{"formula": "amorphous In-Ga-Zn oxide (In:Ga:Zn = 1:2:1)", "case": "O atom (bonded to 1 In, 1 Ga and 1 Zn; 3.60 Å from the defect) at an O vacancy holding two H (charge 0; as two H on metals; the missing O was bonded to 1 In, 2 Ga and 1 Zn; nearest metals Zn at 1.9 Å, Ga at 2.0 Å, In at 2.2 Å, Ga at 3.0 Å and Ga at 3.2 Å)", "xc": "DFT-r2SCAN", "remark": "not checked against measurements; a learned potential made the glass; includes a lasting rearrangement of the glass; with the core hole its sign may differ", "initial-state chemical shift of the O 1s binding energy from its mean in the defect-free film [eV]": -0.25, "defect-induced initial-state shift in the O 1s binding energy of the same atom [eV]": -0.07}